First-principles data

m-ZrO₂, Ga_Zr center, charge 0, spin 1/2, about C1 symmetry, nucleus: O with 3 Zr at 2.05 to 2.20 Å, 2.73 Å from the atom with the most spin by r²SCAN on HSE06 geometries (remark: a lower, rearranged state exists; the sign means little, as η is near 1) → eQV_zz/h at the ¹⁷O nucleus -1.34 MHz
reaction of Ni(NH₂)Cl with NH₃ to form Ni(NH₂)₂ and HCl in the gas phase by ωB97X-D3(BJ) → reaction entropy ΔS_r (298 K, 1 bar) -12.4 J/(mol K), zero-point energy difference (products minus reactants) -8.9 kJ/mol
amorphous SiO₂ surface with Si-CH₃ species at an areal density of 4.1 nm⁻², Hf atom (in C12H28HfO4; bonded to 4 O, and to O of the surface) of reacted Hf(OiPr)4 (split into C9H21HfO3 (on O) and C3H7O (on Si)), coverage 0.34 per nm² by HSE06 ΔSCF on r²SCAN+rVV10 geometries (remark: not checked against measurements; one small patch, and a learned potential made the glass; other products may be lower; less sure for a transition metal in a compound) → core-level Hf 4f7/2 binding-energy shift (relative to Hf bonded to 4 O in gaseous Hf(OiPr)4) 0.03 eV
RhAl (Pm3̄m), Si randomly substituted for Al, 11.8 per 100 lattice sites, or 24% of the Al sites by PBEsol (remark: a cell changed shape, which a film might not allow) → g(E_F), electronic density of states per atom at the Fermi level 0.45 states/(eV atom)
AlN, Fe_Al center, charge +2, 3 unpaired electrons, no free-carrier scattering, 1e20 defects/cm³, 300 K, relaxation-time approximation by r²SCAN + T-matrix and Boltzmann transport (remark: this method missed its lab check on dopants that give free carriers; the defect's scattering is probably a little low; leaves out scattering by the defect's spin or reorientation; rough, as its electronic state depends on the k-points; the force constants are rough) → frequency below which phonons contribute 50% of κ_L 3.2 THz, MFP below which phonons contribute 50% of the lattice thermal conductivity 310 nm
bare m-HfO₂(001) with adsorbed GeH₄, coverage 0.95 per nm², reacted: split into GeH3 (on O) and H (on Hf), 1 Ge-H bond opened by HSE06-D3//r²SCAN+rVV10 (remark: not checked against measurements; the surface is metastable, as it has a lower form; other products may be lower) → reactive adsorption energy E_ads vs. gas-phase adsorbate (more negative = stronger binding) -1.23 eV
Pd (Fm-3m), Sn on Pd's site at the 1/2⟨110⟩ edge dislocation, Burgers vector 1/2⟨110⟩, line along ⟨112⟩, glide plane (111), one defect per 9.5 Å of line by RPBE on PBEsol geometries (remark: the same calculation in r2SCAN missed its lab check in other metals) → defect–dislocation binding energy, positive for attraction 0.12 eV
antipolar orthorhombic Pbca ZrO₂ with 1.56% uncompensated O vacancies on the O sites, clamped to the polar phase's (111) plane at -2% biaxial strain, in its own lowest orientation, Zr32O63 cell by r²SCAN+rVV10 (remark: not checked against measurements) → pseudocubic short-axis length 5.003 angstrom, middle pseudocubic lattice parameter 5.036 angstrom, length of the longest pseudocubic cell edge 5.223 angstrom
SiO2 on 4H-SiC(11-20), O atom (bonded to 1 H at 0.98 Å and 1 Si at 1.64 Å with an angle of 112°; bonded to the added H; 1.5 Å into the amorphous SiO2 from the interface) at an O vacancy with added H (charge -1; 0.8 Å into the amorphous SiO2 from the interface) in a stack by PBEsol ΔSCF on HSE06 geometries (remark: atoms' shifts narrowly missed their lab check; one small model of the interface; its carriers may lie in a trap of the stack's own; the passivant doesn't stay bonded at the defect) → O 1s core-level shift with respect to the mean binding energy in the interior of a-SiO₂ without the defect -2.15 eV, initial-state term of the O 1s XPS chemical shift, measured from the mean peak position within the amorphous SiO₂ layer of the model without the defect -1.28 eV, O 1s binding energy shift arising from final-state effects, relative to the average line inside the amorphous SiO₂ in the absence of the defect -0.87 eV
short-circuited Ir/o-Hf₀.₅Zr₀.₅O₂/Ir heterostructure (polar Pca2_1 phase, all layers (111)-oriented), 6 cation planes thick, ordered alloy, fcc Ir strained to fit the film, abrupt single-domain model, polarization counted from cubic fluorite, with 1 O added for each outermost cation at its top interface, polarized away from the top interface by LDA on r²SCAN+rVV10 geometries (remark: not checked against measurements) → out-of-plane electric field in the film (negative when opposite to the polarization) -5.4 MV/cm
amorphous In-Ga-Zn-O (In:Ga:Zn = 2:1:2), O atom (neighbours Zn at 2.01 Å (which has 4 O), In at 2.10 Å (4 O), In at 2.23 Å (5 O), In at 2.28 Å (6 O)), defect-free, quenched sample 6, 1 eV broadening, energy scale calibrated to ZnO's measured peak by LAK with a full core hole on r²SCAN geometries (remark: such values missed their lab check; a learned potential made the glass) → photon energy at which the O K-edge absorption cross section first reaches 0.25 Mb 531.54 eV, center of gravity of the O K-edge absorption from 528 to 548 eV 538.36 eV, oxygen K-edge absorption peak energy (1st of 3 peaks) 533.1 eV, energy of the 2nd of 3 peaks in the O K-edge XANES 538.8 eV, O K-edge absorption peak energy (3rd of 3 peaks) 544.4 eV
oxygen at an interstitial site near the junction of orthorhombic-phase Hf₀.₅Zr₀.₅O₂(100) and amorphous Al₂O₃, 4.4 Å into the amorphous Al2O3 from interface 1, bonded to 3 Al at charge 0, bonded to 3 Al at charge -2 by TASK (remark: one site in one model; the defect moves or rebonds away from this site; not converged with the cell's size; its depth differs with its charge; the same calculation in HSE06 missed its lab check) → (0/-2) charge transition level above the VBM of orthorhombic Hf₀.₅Zr₀.₅O₂ 1.84 eV
added Ru atom in a-GeO₂, charge 0, mean over cells' lowest sites by r2SCAN (remark: this method missed its lab check; a learned potential made the glass) → nearest-neighbor distance of Ru 1.88 angstrom
InGaZnO₄ (amorphous, low density, 5.53 g/cm³), O atom (neighbours Ga at 1.90 Å (which has 4 O), Zn at 1.96 Å (5 O), In at 2.07 Å (4 O); 2.66 Å from the defect) at an O vacancy (charge 0; the missing O was bonded to 4 In; nearest metals In at 2.0 Å, In at 2.1 Å, In at 2.5 Å, In at 2.5 Å and Ga at 3.5 Å), 1 eV broadening, energy scale calibrated to ZnO's measured peak by r²SCAN with a full core hole (remark: not checked against measurements; a learned potential made the glass) → O K-edge absorption cross section at the 1st of 3 peaks 1.21 Mb, oxygen K-edge photoabsorption cross section at peak 2 of 3 0.88 Mb, peak absorption cross section σ_peak at the oxygen K edge (3rd peak out of 3) 0.39 Mb
Al in bcc W at the Σ = 3 symmetric tilt boundary, GB plane (112), rotation axis [11̄0], one solute atom per 0.74 nm² by PBEsol (remark: the same calculation in r2SCAN missed its lab check) → solute segregation energy to the lowest-energy site from a substitutional site in bulk W (negative if bound) -0.12 eV
HfB₂ (P6/mmm), Crᵢ center by r2SCAN (remark: not checked against measurements; may not be converged with the cell's size; it pushes an atom of B off its site) → solution energy of Cr relative to bulk Cr 10.16 eV
incoming H atom adsorbed on Ru(101̄5) with 11.8 H per nm² already on the surface, 1.69 nm² cell by optB88-vdW//rev-vdW-DF2 (remark: the same calculation in rev-vdW-DF2 missed its lab check on clean surfaces; the clean surface's cell may differ in width) → adsorption energy difference from the bare surface (positive if weaker) 0.40 eV
indium zinc oxide (amorphous, 2 In per 1 Zn), O atom (bonded to 3 In; 2.97 Å from the defect) at an O vacancy holding one H (charge -1; as H on metal; the missing O was bonded to 2 In and 2 Zn; nearest metals Zn at 2.1 Å, Zn at 2.2 Å, In at 2.5 Å, In at 2.5 Å and In at 3.2 Å) by HSE06 on r²SCAN geometries (remark: such values missed their lab check; a learned potential made the glass; the structure isn't a minimum in HSE06; it may ionize in a larger cell; metals trap two of the electrons, and in HSE06 such forms are almost never as stable as charge +1; includes a lasting rearrangement of the glass) → nuclear quadrupole coupling constant C_Q of ¹⁷O 5.46 MHz
HfN (Fm3̄m), freestanding 0.48-nm-thick (110)-oriented thin film, 3 atomic layers, 300 K, current along [001] by r2SCAN (remark: not checked against measurements; magnetic here, unlike the bulk, perhaps spuriously) → ballistic Landauer conductance per width 2.82 G₀/nm, Sharvin conductance per unit cross section G_Sh/A 0.457 ×10¹⁵ S/m², area-normalized ballistic conductance relative to bulk 0.427, fraction of bulk conductivity at the same constant scattering time 0.194, percentage of ballistic conductance carried by majority-spin electrons 54 %
MgZnO₂ in space group Pmc2₁ doped to 2.6×10²¹ cm⁻³ with Ga on the Zn sublattice (12.5% of sites), ordered alloy, periodic array of neutral dopants, at the undoped r2SCAN lattice, no spin-orbit coupling by LAK on r²SCAN geometries (remark: the same calculation in HSE06 missed its lab check) → calculated dopant-induced band-gap change ΔE_g between host-derived band edges -0.079 eV
saddle point for the gas-phase Si(CH₃)₄ + H → Si(CH₂)(CH₃)₃ + H₂ abstraction reaction, doublet path by ωB97X-D3(BJ) → breaking C–H bond length 1.38 angstrom, MBO(C–H) for the breaking bond 0.44, forming H-H bond distance 0.94 angstrom, forming-bond H-H bond order (Mayer) 0.52
AlAs, Ni_Al center, neutral, 3 unpaired electrons, 1e20 defects/cm³, 300 K, relaxation-time approximation by HSE06 (partly with r²SCAN force constants) + T-matrix and Boltzmann transport (remark: the same calculation in r2SCAN missed its lab check; leaves out scattering by the defect's spin or reorientation) → frequency below which phonons contribute 50% of κ_L 1.7 THz, MFP below which phonons contribute 50% of the lattice thermal conductivity 340 nm
chlorinated α-Al₂O₃(0001), with 5.1 terminal Cl and 5.1 bridging OH per nm², reaction O-H* + ZrCp(NMe2)3 → O-Zr(C5H5)(NMe2)2* + HNMe2 (first ligand exchange), 1.37 nm² cell by rev-vdW-DF2//r²SCAN+rVV10 (remark: r2SCAN+rVV10 missed its lab check on barriers; a higher saddle may lie on the way; a lower path may exist; the saddle covers only a later part of the step; the saddle covers only part of the step) → reverse reaction barrier measured from an intermediate 2.85 eV
indium gallium oxide (amorphous, 3 In per 1 Ga), nearest metal to an H on metal at an O vacancy holding two H (charge 0) by HSE06 ΔSCF on r²SCAN geometries (remark: not checked against measurements; a learned potential made the glass) → In 3d ⟨ΔE_b⟩ over 7 In sites (zero at the mean In binding energy of the film without defects) -0.12 eV, minimum In 3d core-level binding-energy shift over 7 In sites (relative to the In mean in the defect-free film) -0.39 eV, shift in In 3d core-electron binding energy (ΔCEBE) from the In average of the film without defects, maximum of 7 indium sites 0.16 eV, site-to-site variation (1σ) in the In 3d core-level shift across the 7 sites where the atom in question is In 0.25 eV
nitrided SiO₂ on (001) silicon, Si dangling bond (backed by three Si) with N in place of the Si (charge 0; 1.8 Å into the Si from the interface; nearest its centre are N at 0.0 Å, Si at 1.8 Å and Si at 1.8 Å) in a stack by PBEsol on HSE06 geometries (remark: atoms' shifts narrowly missed their lab check; one small model of the interface) → defect-induced Si 2p XPS binding energy shift in the initial-state approximation, averaged over 2 atoms located 3.4 Å from the center of the defect 0.01 eV, defect-induced initial-state Si 2p binding-energy shift for one atom 3.7 Å from the defect center (lower-valued of 2 site types at that distance) -0.02 eV, defect-induced initial-state Si 2p binding-energy shift for one atom 3.7 Å from the defect center (higher-valued of 2 site types at that distance) 0.05 eV, defect-induced Si 2p XPS binding energy shift in the initial-state approximation, averaged over 2 atoms located 3.8 Å from the center of the defect 0.17 eV, defect-induced O 1s BE shift in the initial-state approximation (one atom, 3.8 Å from the defect center) -0.01 eV, defect-induced Si 2p BE shift in the initial-state approximation (one atom, 3.9 Å from the defect center) 0.18 eV
bixbyite In₂O₃, P_O center, charge +3, P relaxed off the site, like an interstitial beside a vacancy, no free-carrier scattering, 1e20 defects/cm³ by r²SCAN + T-matrix and Boltzmann transport (remark: this method missed its lab check on dopants that give free carriers; the defect's scattering is probably a little low) → mean defect scattering rate of 0.5 THz phonons 0.38 ns⁻¹, mean defect scattering rate of 1 THz phonons 7.9 ns⁻¹, mean defect scattering rate of 1.5 THz phonons 81 ns⁻¹, mean defect scattering rate of 2 THz phonons 230 ns⁻¹, mean defect scattering rate of 3 THz phonons 180 ns⁻¹, mean defect scattering rate of 4 THz phonons 170 ns⁻¹
Σ89 (994)[1-10] symmetric tilt grain boundary in bcc Ta by r²SCAN + Landauer transport (remark: this method missed its lab check; may depend on the cell's size) → RA product 1.04 fΩ m², mean probability of electron backscattering at the interface 64.1 %, Landauer conductance per unit area 0.6165 ×10¹⁵ S/m²
formation of Al(CH₃CH)(C₂H₅)₂ and OH from Al(C₂H₅)₃ and a free O atom via gas-phase abstraction by CCSD(T)//ωB97X-D3(BJ) → ΔH_rxn at 298 K -38.9 kJ/mol
beta-Ga2O3 (C2/m), P on O's site, charge +1, at a 3-fold site of O, Cs symmetry, atom: the defect's P, with 1 O and 3 Ga as neighbours by HSE06 at r²SCAN's lattice → Einstein frequency along the stiffest axis (all other atoms fixed) 484 cm^-1
bare Mo(110) slab, C atom (bonded to 2 H, and to 3 Mo of the surface) of intact adsorbed CH2, coverage 0.89 per nm² by r²SCAN ΔSCF on r²SCAN+rVV10 geometries → C 1s BE (vs. E_F, one-point calibration to experiment) 283.35 eV
H-covered diamond(111), neutral S atom on C's site, 0.88 nm² cell by r²SCAN+rVV10 (remark: a carrier lies partly on the slab's underside; includes a rearrangement of the surface) → net atomic charge of S from Bader analysis, second layer 0.27 e
Ta₂N (P3̄m1), Cu randomly substituted for Ta, 12.1 per 100 lattice sites, or 18% of the Ta sites by PBEsol → g(E_F), electronic density of states per atom at the Fermi level 0.38 states/(eV atom)